Q: What does LAK with a full core hole on r2SCAN geometries give for an O atom (neighbours Ga at 1.85 Å (which has 4 O), In at 2.09 Å (5 O), In at 2.14 Å (5 O)) in amorphous In-Ga-Zn oxide (In:Ga:Zn = 2:3:1) (defect-free, quenched sample 7, 1 eV broadening, energy scale calibrated to ZnO's measured peak) (remark: such values missed their lab check; a learned potential made the glass)?
A: The peak energy of the O K-edge absorption (5th of 5 peaks) is 545.8 eV.

Q: What does r2SCAN-D4/SMD//B3LYP-D4 give for the aqueous cleavage of the Si-O bond of SiF3-OSiH3 (a cluster model of SiO2) by acid hydrolysis with H3O⁺ (4 further explicit waters, etchant at 1 mol/L, associative path) (remark: this method missed its lab check; probably too high, as the hydronium must stay beside the bond)?
A: The Gibbs energy barrier at 25 °C (largest rise from the reactants or any minimum reached first) is 45.5 kJ/mol and the log10 of the Eyring rate per bond in s⁻¹ (25 °C, 1 mol/L of etchant) is 4.8.

Task: estimate the PBEsol result for an isolated F adatom on Al(110) (remark: not checked against measurements).
Answer: adsorption energy from the free atom (negative if bound) -5.770 eV

Q: What does HSE06 give for Si substituting for Zr complexed with Sr substituting for Zr in baddeleyite (ZrO2) (charge -1, spin 1/2, about C1 symmetry, nucleus: O with 1 Si at 1.69 Å, 1 Zr at 2.18 Å and 1 Sr at 2.56 Å, 2.11 Å from the atom with the most spin) (remark: this charge is never the stable one)?
A: The net p spin on the atom (in its PAW sphere) is 0.258 electrons.

Q: What does PBEsol ΔSCF on HSE06 geometries give for an In atom (bonded to 5 O at 2.06 to 2.19 Å; 3.3 Å from the defect's centre; 1.3 Å into the amorphous In2O3 from the interface) at an O vacancy with 2 La in place of 2 Hf beside it (charge 0; 1.6 Å into the amorphous HfO2 from the interface) in a stack of amorphous In2O3 capped with amorphous HfO2 (remark: atoms' shifts narrowly missed their lab check; one small model of the interface; includes a wider rearrangement of the stack)?
A: The core-level In 3d binding-energy shift (relative to the mean line inside the amorphous In2O3 without the defect) is 0.30 eV, the initial-state part of the In 3d shift (relative to the mean line inside the amorphous In2O3 without the defect) is 0.31 eV and the final-state (screening) part of the In 3d shift (relative to the mean line inside the amorphous In2O3 without the defect) is -0.01 eV.

Q: What does transition-state theory with Eckart tunneling on ωB97M-V//ωB97X-D3(BJ) give for the gas-phase ligand exchange Ir(acac)(cod) + AlCl3 → Ir(cod)Cl + Al(acac)Cl2 (acac: acetylacetonate, cod: 1,5-cyclooctadiene) (remark: not checked against measurements; a lower saddle may exist; overstated, as the saddle lies below the reactants)?
A: The log10 of the reaction probability per collision (100 °C, high-pressure limit) is -2.9, the log10 of the reaction probability per collision (200 °C, high-pressure limit) is -3.6, the log10 of the reaction probability per collision (300 °C, high-pressure limit) is -4.0 and the log10 of the reaction probability per collision (400 °C, high-pressure limit) is -4.3.

Q: What does harmonic transition-state theory on rev-vdW-DF2 give for F transfer to the surface (WOF4* → WOF3* + F*) on the Si-terminated (112) slab of tetragonal WSi2 with a preadsorbed O layer of 12.1 atoms nm⁻² (surface cell area 1.24 nm²) (remark: this method missed its lab check on clean surfaces' barriers; the barrier may be too high, as the path starts above the reactants' lowest state; the surface itself rearranges; the layer rearranges into a higher form than its reference, and a lower one may exist; may include a further rebuilding of the surface; DFT didn't follow the whole path; an earlier saddle may be higher)?
A: The log10 of the reaction probability per collision from the gas (300 °C, if the layer doesn't block it) is -9.1.

Task: estimate the r2SCAN on r2SCAN+rVV10 geometries result for one Cl2 molecule in TiSi2O6 (amorphous) (at one cell's bottleneck, in a ring of 1 Ti, 5 Si and 6 O atoms, centred 1.86 Å from the nearest atom of the undisturbed glass, closest contact Cl to O 2.69 Å) (remark: not checked against measurements; a learned potential made the glass; for the intact gas, which may also react with the glass).
Answer: barrier to permeation (highest point of the easiest path through the glass, relative to the free gas) 2.45 eV and barrier to diffusion (highest point of the easiest path through the glass, relative to the lowest site) 2.43 eV

Task: estimate the TASK result for an N dangling bond (backed by two Si) near the interface of Si3N4 on the polar faces of Al0.25Ga0.75N (interface 2 between Al0.25Ga0.75N (N face, (000-1)) and amorphous Si3N4, 2.6 Å into the Si3N4) (remark: one site in one model; shallow levels aren't counted).
Answer: stable charge with the Fermi level at the VBM of Al0.25Ga0.75N 1 e and stable charge with the Fermi level at the CBM of Al0.25Ga0.75N -1 e

Task: estimate the r2SCAN result for interstitial Sr in amorphous AlN (charge state q = +2, arithmetic mean over cells) (remark: not checked against measurements; a learned potential made the glass; a lower path may be missing).
Answer: barrier to migrate 10 Å from its lowest site 4.39 eV

Q: What does DD-r2SCAN give for La substituting for Hf complexed with a H interstitial defect in zircon-type HfSiO4 (lowest formation energy configuration for each q) (remark: the supercell may bias an open shell's anisotropy; not checked against measurements)?
A: The slope of the formation energy with tensile biaxial strain in the (001) plane (charge +1, Fermi level at the valence band top) is -337 meV/%, the slope of the formation energy with tensile strain under uniaxial stress along [100] (charge +1, Fermi level at the valence band top, minimum over orientations) is -186 meV/% and the slope of the formation energy with tensile strain under uniaxial stress along [100] (charge +1, Fermi level at the valence band top, maximum over orientations) is -133 meV/%.

Q: What does PBEsol on HSE06 geometries give for Ti on Si's site next to interstitial C in 4H-SiC [P63mc] (4H polytype, charge +1, spin 1/2, on the quasi-cubic site of Si, about Cs symmetry, nucleus: Si with 4 C at 1.86 to 1.93 Å, 4.54 Å from the atom with the most spin) (remark: this charge is never the stable one; the isotropic part lacks core polarization)?
A: The isotropic ²⁹Si hyperfine coupling a is -36.4 MHz and the axial ²⁹Si hyperfine coupling b (A∥ = a + 2b) is -3.95 MHz.

Task: estimate the r2SCAN result for an O atom (bonded to 2 In and 2 Zn; 3.58 Å from the defect) at interstitial H (charge -1; as H on metal; nearest metals Zn at 1.6 Å, In at 2.0 Å, Zn at 2.4 Å, Zn at 2.7 Å and Zn at 3.1 Å) in amorphous In-Zn oxide (In:Zn = 1:1) (remark: such values missed their lab check; a learned potential made the glass; usually not the lowest form at this charge; includes a lasting rearrangement of the glass; the sign means little, as η is near 1).
Answer: quadrupole coupling C_Q of ¹⁷O -2.64 MHz and field-gradient asymmetry η 0.92

Q: What does HSE06 on r2SCAN+rVV10 geometries give for polar orthorhombic (Pca21) HfO2 with Y on 6.25% of the cation sites and compensating vacancies on 1.56% of the O sites ((001) film at -1% biaxial strain, one quasi-random Hf30Y2O63 cell, lowest unconstrained path found for polarization reversal in 32 formula units) (remark: not checked against measurements; the path passes a structure below both polar states)?
A: The switching barrier is 33.7 meV per formula unit.

Task: estimate the RPBE on r2SCAN geometries result for vacancy-assisted Y migration in Al1 Ni1 [Pm-3m] (begun from Y on an Ni site and an Ni vacancy, lowest pair configuration with Y relocated to an Al site) (remark: the same calculation in r2SCAN missed its lab check; may not be converged with the cell's size; an upper bound).
Answer: activation energy of diffusion at a fixed vacancy concentration 1.95 eV

Task: estimate the r2SCAN with half a core hole result for an O atom (of a hydroxyl; neighbours Ga at 1.90 Å (which has 4 O), In at 2.21 Å (6 O); H at 0.976 Å; 0.98 Å from the defect) at interstitial H (charge +1; as a hydroxyl; nearest metals Ga at 2.4 Å, Ga at 2.7 Å, In at 2.8 Å, Ga at 3.1 Å and Ga at 3.4 Å) in amorphous InGaZnO_x (In/Ga/Zn molar ratio 3/2/1) (remark: such values missed their lab check; a learned potential made the glass).
Answer: shift of the onset of the O K-edge absorption (relative to the same atom without the defect) 1.90 eV and shift of the centroid of the O K-edge absorption (relative to the same atom without the defect) 1.03 eV

Task: estimate the result of a mean-field microkinetic model on RPBE//rev-vdW-DF2 (worse than guessing on published processes) for the RhAl film grown by thermal ALD from sequential RhCl3 and Al(C2H5)3 exposures, in that order, on Al/Rh-terminated RhAl(110) (doses: 10 Pa for 2 s then 100 Pa for 10 s, with 5 s purges) (remark: this model missed its lab check; growth from the precursor alone may be false; saturation is unsure, as dense layers rebuild the surface; unlimited, CVD-like growth from an endless supply of gas, off the film's composition, with solid C favoured; not yet steady).
Answer: net Al growth per cycle (200 °C) 0.00 atoms/nm², net Rh growth per cycle (200 °C) 19 atoms/nm², net Al growth per cycle (300 °C) 0.00 atoms/nm² and net Rh growth per cycle (300 °C) 510 atoms/nm²

Task: estimate the HSE06+D3(BJ) result for S_O near the a-HfO2/monolayer MoS2 interface (3-coordinated site (all Hf) in amorphous HfO2, 1.4 Å away from interface 2) (remark: one site in one model; a nearby site is lower; a lower state of another sort isn't counted; includes a wider rearrangement of the stack; this method missed its lab check).
Answer: effective correlation energy U (charge +2) 2.39 eV

Task: estimate the r2SCAN result for Ca substituting for Ga complexed with Si substituting for Ga in wurtzite GaN [P63mc] (charge 0, C1 symmetry, local vibrational mode: the 7th highest of 9, in a phonon gap) (remark: its lab check passed, but had no case like this).
Answer: isotope shift of the harmonic wavenumber (³⁰Si in place of ²⁸Si at the defect's Si) -5.7 cm-1

Task: estimate the rev-vdW-DF2 result for the dissociation of adsorbed SiHN(CH3)2 into adsorbed N(CH3)2 and SiH on Ni/Si-terminated NiSi(010) (lattice parameters b < a < c) (remark: not checked against measurements).
Answer: reaction energy (each species adsorbed separately) 0.15 eV

Q: What does LAK on r2SCAN geometries give for an O atom (bonded to 1 Ga and 2 Zn; 1.79 Å from the defect) at an O vacancy holding two H (charge +2; as one H on metal and a hydroxyl; the missing O was bonded to 2 Ga and 2 Zn; nearest metals Ga at 1.9 Å, Zn at 1.9 Å, Ga at 2.4 Å, Zn at 2.5 Å and Zn at 3.3 Å) in a-GaZnO (Ga:Zn = 2:1) (remark: such values missed their lab check; a learned potential made the glass)?
A: The quadrupole coupling C_Q of ¹⁷O is 3.70 MHz.

Task: estimate the r2SCAN+rVV10 result for Mn substituting for As in monoclinic As2Te3 (Wyckoff letter i, multiplicity 4, bonded to 6 Te, mean bond length 2.88 Å).
Answer: Bader charge of the Mn atom (defect charge +1) 0.87 e, Bader charge of the Mn atom (defect charge 0) 0.92 e and Bader charge of the Mn atom (defect charge -1) 0.96 e

Q: What does HSE06 on r2SCAN+rVV10 geometries give for antipolar orthorhombic (Pbca) HfO2 with Sc on 6.25% of the cation sites and compensating vacancies on 1.56% of the O sites (clamped to the polar phase's (111) plane at +1% biaxial strain, in its own lowest orientation, one quasi-random Hf30Sc2O63 cell) (remark: not checked against measurements)?
A: The calculated band gap (counting any defect levels) is 5.09 eV.

Q: What does PBEsol give for polar orthorhombic (Pca21) ZrO2 with Sr on 3.12% of the cation sites and Nb on 6.25% of the cation sites (stress-free, one quasi-random Zr29Nb2SrO64 cell, uniform polarization reversal with oxygen crossing the cation planes, through Pbcm) (remark: not checked against measurements)?
A: The switching barrier is 124.0 meV per formula unit, the energy of the reversed state relative to the start, with the dopants left in place is -0.6 meV per formula unit and the spontaneous polarization (half the charge switched along c) is 66.1 μC/cm².

Q: What does LAK on r2SCAN geometries give for a Ga atom (bonded to 5 O; 3.19 Å from the defect) at interstitial H (charge -1; as a hydroxyl; nearest metals Ga at 2.3 Å, Ga at 2.5 Å, Ga at 2.6 Å, Zn at 2.6 Å and In at 2.6 Å) in amorphous InGaZnO_x (In/Ga/Zn molar ratio 2/1/2) (remark: such values missed their lab check; a learned potential made the glass; metals trap two of the electrons, and in HSE06 such forms are almost never as stable as charge +1; includes a lasting rearrangement of the glass)?
A: The quadrupole coupling C_Q of ⁷¹Ga is -16.4 MHz.

Q: What does r2SCAN give for one impact of a neutral 35 eV Ar atom on reconstructed bare β-Si3N4(0001) (normal incidence, aimed 0.1 Å from the highest atom (N), path passing 0.10 Å from N at the top and 1.47 Å from Si 0.6 Å below the top, slab at 0 K, at peak force on the projectile) (remark: not checked against measurements; one trajectory, not a mean)?
A: The potential energy (relative to the slab at rest and the projectile far away) is 10.21 eV.

Q: What does RPBE on r2SCAN+rVV10 geometries give for a shorted FeCAP made of (001)-oriented Pca21 ZrO2 and Mo(110) electrodes (8 cation planes thick, bcc Mo strained to fit the film, abrupt single-domain model, polarization counted from cubic fluorite, with 1/2 O removed for each outermost cation at its top interface, polarized toward the top interface) (remark: not checked against measurements)?
A: The out-of-plane electric field in the film (negative if it opposes the polarization) is -1.7 MV/cm.

Q: What does rev-vdW-DF2 give for Pd substituting for one Si atom in the outermost atomic layer of Si-terminated Mo3Si(110)?
A: The height of Pd above the clean surface's top atoms is 0.31 Å, the displacement of Pd from the lattice site is 0.34 Å, the distance from Pd to the nearest Mo is 2.74 Å, the Bader charge of Pd is -0.56 e and the largest displacement of a host atom is 0.13 Å.

Task: estimate the r2SCAN result for a Ga atom (bonded to 4 O; 2.63 Å from the defect) at an O vacancy with one H 3.2 Å away (charge -1; as H on metal; the missing O was bonded to 1 In and 2 Ga; the metals nearest to the vacant site are In at 1.7 Å, Ga at 1.7 Å, Ga at 2.2 Å, Ga at 2.6 Å and Ga at 3.5 Å) in a-InGaO (In:Ga = 1:1) (remark: not checked against measurements; a learned potential made the glass; metals trap two of the electrons, and in HSE06 such forms are almost never as stable as charge +1; includes a lasting rearrangement of the glass; without the cell's charged background, about 0.2 eV higher per unit of positive charge; with the core hole its sign may differ).
Answer: initial-state Ga 1s binding-energy shift (relative to its element's mean in the defect-free film) -0.13 eV and initial-state Ga 1s binding-energy shift (relative to the same atom without the defect) 0.05 eV

Task: estimate the r2SCAN+rVV10 result for a Cl atom (in Cl3Ge; bonded to Ge, and to Hf of the surface; one of 2 alike) of reacted GeCl4 (split into Cl3Ge (on Hf and O) and Cl (on Hf)) on pristine (-111) facet of m-HfO2 (coverage 0.76 × 10¹⁴ cm⁻²) (remark: other products may be lower).
Answer: bond length Cl-Ge 2.18 Å, bond length Cl-Hf (to the surface) 2.96 Å and height above the adsorbate-free surface's top heavy atom 2.0 Å

Task: estimate the CCSD(T)//ωB97X-D3(BJ) result for the gas-phase dissociative ionization e⁻ + WF5(NH2) → WF4(NH2)⁺ + F + 2 e⁻ (remark: not checked against measurements).
Answer: thermochemical threshold energy at 0 K 12.92 eV

Task: estimate the CCSD(T)//ωB97X-D3(BJ) result for the protolytic elimination of H2 from SiHCl3 + CH3C(O)OH to form SiCl3OC(CH3)(O) in the gas phase (remark: the same calculation in ωB97M-V missed its lab check on activation energies).
Answer: activation enthalpy at 298 K (from separated reactants, singlet path) 87.4 kJ/mol